Simulation summary

DFT-PBEsol run on Pb6S5Se in P-3m1 finished: atomic volume = 26.1 Å3/atom